DFT results

Al4PAs2Sb in #6, uniaxial strain ∥ [001]: +0.8% | MACE-MPA-0 (machine-learned potential) | volume: 24.0 Å³/atom
cubic CsO4Cl, uniaxial strain ∥ [110]: -1% | DFT (r2SCAN) | electron effective mass: 0.56 m_e
B1 BeTe | DFT-PBEsol | formation energy: 0.10 eV/atom
SnPtS2Se2, sheet, +2.4% biaxial strain in its plane | rSCAN | ionization potential: 6.05 eV
InAl5Sb6 in #157, (10-10) biaxial strain, ε = -1.2% | MACE-MPA-0+D3(BJ) (machine-learned potential) | volume: 29.4 Å³/atom
RbZn2BO3H2 in #155, in the RbZn2BO3F2 lattice | SCAN | electron effective mass: 0.67 m_e
ordered Hf0.25Ti0.75Si in #47, +4.5% equibiaxial strain in (010), other strain components zero | DFT-PBE | theoretical band gap: 0.00 eV
BaSrTi2O6 in P4/mmm, -1.2% uniaxial strain along [100] | RPBE | electron effective mass: 0.60 m_e